Simulation summary

formula & symmetry & system & method & stiffness of the softest long-wavelength acoustic mode at a tensile strain of 17.5% [GPa] \\
\hline
Si3N4 & P31c & α-Si3N4-type structure, in tension along [2-1-10], other stresses relaxed & r2SCAN meta-GGA & 65.6 \\